DFT results

rutile O$_{2}$Ti, Mn interstitial defect | HSE06 (remark: a lower state may be missing; less sure for a partly filled d or f shell; a charge may not be stable; the host's gap is unsure; this method missed its lab check) | (2+/1+) CTL below the CBM 0.18 eV
interstitial O in a non-crystalline In-Ga-Zn mixed oxide (In:Ga:Zn = 1:2:1 by moles of metal), at a site where it rests at charge 0 as a peroxide ion, with O bonded to Ga at 1.91 Å, Zn at 1.94 Å, and O bonded to Ga at 1.87 Å | HISS (remark: a learned potential made the glass; not checked against measurements, and a related check on crystals missed; a single hole may be bound too weakly; one site in one model; includes a lasting rearrangement of the glass) | (1-/2-) CTL below the CBM 2.05 eV | (1-/2-) CTL above the VBM 1.69 eV
interstitial O in amorphous In-Ga-Zn oxide (In:Ga:Zn = 10:1:1), at a site where it rests at charge 0 as a peroxide ion, with O bonded to In at 2.17 Å, In at 2.21 Å, and O bonded to In at 2.16 Å, In at 2.24 Å | DD-PBE0 (remark: a learned potential made the glass; not checked against measurements, and a related check on crystals missed; a single hole may be bound too weakly; one site in one model; includes a lasting rearrangement of the glass) | (0/1-) CTL below the CBM -0.04 eV | (0/1-) CTL above the VBM 2.75 eV
C on B's site beside P on N's site in free-standing monolayer h-BN | HSE06 (remark: the conduction band edge is a weakly bound state; a charge is only barely stable; such values missed their lab check) | (0/1-) CTL below the CBM 0.11 eV
a-In-W-O (In:W = 5:1) containing an H_i defect, N = 165 atoms, sample 3 | DD-PBE0 (remark: a learned potential made the glass; not checked against measurements) | (+1/-1) CTL below the CBM (minimum-energy site for each charge, hydridic H only at -1) -0.21 eV | (+1/-1) charge transition level below the conduction band minimum, between the most stable site of each charge state 0.28 eV
chlorine substituting for oxygen in amorphous indium gallium zinc oxide (In:Ga:Zn = 2:1:2), original O-site coordination: 1 Ga + 3 In at 1.82, 2.17, 2.27 and 2.31 Å, respectively | DD-PBE0 (remark: a learned potential made the glass; not checked against measurements; one site in one model; one of its charges may have a lower form) | (1+/1-) CTL below the CBM -0.80 eV
an O vacancy in amorphous In-Ga-Zn oxide (In:Ga:Zn = 1:4:1), 174-atom sample no. 6 | HSE06 (remark: a learned potential made the glass; not checked against measurements; the RPA puts such levels lower in energy) | (+2/0) charge transition level below the conduction band minimum, between the most stable site of each charge state 0.21 eV
missing oxygen atom in amorphous Ga-Zn oxide with an Ga-to-Zn atomic ratio of 1:2, 4 sites averaged, 2 Ga and 1 Zn around the O site | HSE06 (remark: a learned potential made the glass; not checked against measurements; the RPA puts such levels lower in energy) | (2+/0) CTL below the CBM -0.05 eV | position of the +2/0 charge-state transition below the conduction band bottom, once each charge state has taken any downhill hop -0.02 eV
alpha-OSn, Au substituting for Sn | DD-RSH-CAM + a hydrogenic model with r2SCAN's band mass (remark: an unsure finite-size correction; spin-orbit coupling matters here, and is left out; less sure for a partly filled d or f shell; the host's gap may be too wide; this method missed its lab check) | (0/1-) CTL below the CBM 0.45 eV
interstitial oxygen in amorphous In$_{2}$O$_{3}$, site hosting a peroxo group at defect charge 0, one O bound to two In (2.15, 2.40 Å) and the other to three In (2.20, 2.23, 2.26 Å) | r2SCAN (remark: a learned potential made the glass; not checked against measurements, and a related check on crystals missed; the RPA puts such levels lower in energy; one site in one model) | (0/2-) CTL below the CBM 0.62 eV
interstitial O in a non-crystalline In-Ga-Zn mixed oxide (In:Ga:Zn = 3:1:2 by moles of metal), site hosting a peroxide anion at net defect charge 0, cation–O distances 1.99 Å (Zn), 2.29 and 2.36 Å (both In) for one atom, 2.15 and 2.48 Å (both In) for the other | HSE06 (relaxed in HSE06) (remark: a learned potential made the glass; not checked against measurements, and a related check on crystals missed; the RPA puts such levels lower in energy; one site in one model) | (0/2-) CTL below the CBM 0.90 eV
interstitial H in a non-crystalline In-Mg-Zn mixed oxide (In:Mg:Zn = 3:1:2 by moles of metal), averaged across sites | DD-PBE0 (remark: a learned potential made the glass; not checked against measurements) | E$_{CBM}$ − ε(+1/-1) (hydride only for q = -1) -0.66 eV
interstitial O in loosely packed, low-density amorphous InGaZnO$_{4}$ (5.53 g/cm³), at a site where it rests at charge 0 as a peroxide ion, with O bonded to Zn at 1.89 Å, In at 2.10 Å, and O bonded to Ga at 1.88 Å, Zn at 2.13 Å | HSE06 (relaxed in HSE06) (remark: a learned potential made the glass; not checked against measurements, and a related check on crystals missed; the RPA puts such levels lower in energy; one site in one model) | (0/2-) CTL below the CBM 1.10 eV
extra H atom placed interstitially in amorphous In-Ga-Sn-Zn oxide with In:Ga:Sn:Zn = 2:1:1:2, N = 145 atoms, sample 2 | HSE06 (remark: a learned potential made the glass; not checked against measurements; the RPA puts such levels lower in energy; the trap may ionise in a larger cell) | (+1/-1) charge transition level below the conduction band minimum, between the most stable site of each charge state -0.77 eV
rhombohedral BaO$_{3}$Ti, B substituting for O | DD-RSH-CAM (remark: not converged with the cell's size; the carriers may be the host's own; a charge may not be stable) | (2-/3-) CTL below the CBM 0.66 eV
a-In-Ti-O (In:Ti = 5:1) containing an H_i defect, N = 155 atoms, sample 3 | DD-PBE0 (remark: a learned potential made the glass; not checked against measurements) | (+1/-1) CTL below the CBM (minimum-energy site for each charge, hydridic H only at -1) -0.62 eV | (+1/-1) charge transition level below the conduction band minimum, between the most stable site of each charge state -0.20 eV
interstitial H in a non-crystalline In-Si-Zn mixed oxide (In:Si:Zn = 3:1:2 by moles of metal), averaged across sites | HISS (remark: a learned potential made the glass; not checked against measurements; some of its traps are shallow in r2SCAN, and may ionise in a larger cell) | (1+/1-) CTL below the CBM -0.23 eV | position of the +1/-1 charge-state transition below the conduction band bottom, once each charge state has taken any downhill hop -0.23 eV